α-NaFeO2-type KBiSe2 was studied in r2SCAN+rVV10, where its degree of elongation of the equilibrium particle shape equals 1.08, its Wulff shape flatness equals 1, its percentage area of the main crystallographic form in the equilibrium habit equals 85 %, its area-weighted mean surface energy from the Wulff construction equals 0.356 J m⁻², its formation energy of a 5 nm nanoparticle equals -0.834 eV per atom and its sphericity of the Wulff shape equals 0.85. A (101)-oriented surface of ErPt2Si (Pnma, #62) was studied in DFT-r2SCAN, where its hydrogen adsorption energy calculated with the r²SCAN functional equals -0.60 eV, its DFT-r2SCAN OOH adsorption energy equals 1.695 eV and its ΔE(H*) − ΔE(OOH*) computed with r2SCAN equals -2.29 eV. Ir3Zn (R-3m, #166) was studied in DFT-PBEsol, where its area-weighted mean surface energy from the Wulff construction equals 2.21 J m⁻², its Wulff shape flatness equals 1.15, its degree of elongation of the equilibrium particle shape equals 1, its sphericity of the Wulff shape equals 0.89 and its formation energy of a 5 nm nanoparticle equals 0.211 eV per atom. K3GeTe3 (C2/m) was studied in DFT-r2SCAN, where its mass density equals 3.53 g/cm^3, its formation energy with respect to competing phases equals -45 meV per atom and its E_coh equals 2.86 eV per atom.